## RbCsF₄ (C2/m)
r²SCAN+SOC results
remark: doubtful: it includes the strain energy of another functional's geometry
ΔE vs. Cmmm order: -32.23 meV atom⁻¹

## Y₄AsP₂Sb (P2/m)
r2SCAN results
ΔE vs. Cmmm order: -21.17 meV atom⁻¹

## BaCa3S4 (Cmmm), P2/m order
r2SCAN results
ΔE vs. Cmmm order: -0.005 meV atom⁻¹

## Cd₃MgO₄ (Cmmm), atomic ordering with Immm symmetry
r²SCAN+D4 results
ΔE vs. Cmmm order: 0.000 meV atom⁻¹